1. K₂SeBr₂F₄ (I4/mmm): r²SCAN conduction-band effective mass parallel to the ab plane 23 mₑ, effective electron mass in the c direction 0.16 mₑ
2. KAgPO₄ (Pna2₁): r²SCAN effective electron mass in the c direction 0.82 mₑ, electron effective mass along the a axis 18 mₑ, electron mass parallel to the b-axis 28 mₑ